First-principles data

compound & space group & method & result \\
\hline
Y$_3$IrGe$_3$ & #12 & r2SCAN & density of states at the Fermi energy including spin-orbit interaction 0.51 per eV per atom \\
La3Pt8Zn & R3m & r2SCAN & density of states at the Fermi energy including spin-orbit interaction 0.43 per eV per atom; E$_{coh}$ with spin-orbit coupling 5.51 eV atom⁻¹ \\
Cs2RaZn3F12 & R-3m & r2SCAN & density of states at the Fermi energy including spin-orbit interaction 0.22 per eV per atom \\
TaVGaC & P-6m2 & r2SCAN & density of states at the Fermi energy including spin-orbit interaction 0.38 per eV per atom \\